Computed values

C$_{7}$H$_{8}$N$_{4}$S (space group #4), -2% biaxial strain in the (001) plane
functional: rVV10
remark: doubtful: the cell isn't fully relaxed
energy relative to the unstrained cell: 0.675 meV/atom
mean in-plane stress, positive in tension: -0.641 GPa

SiO2 (space group P6322), -3% uniaxial strain along [1-100], other dimensions held
functional: GGA-PBEsol
energy relative to the unstrained cell: 3.170 meV/atom
uniaxial stress, positive in tension: -2.036 GPa

BiAgRb$_{2}$Br$_{6}$ (space group #225), +1% uniaxial strain along [111]
functional: GGA-PBEsol
energy relative to the unstrained cell: 0.164 meV/atom
uniaxial stress, positive in tension: 0.166 GPa

Ga2B3N5 (space group Cm), -1.5% biaxial strain in the (010) plane
functional: PET-MAD-S 1.6 (machine-learned potential)
energy relative to the unstrained cell: 8.424 meV/atom
mean in-plane stress, positive in tension: -11.65 GPa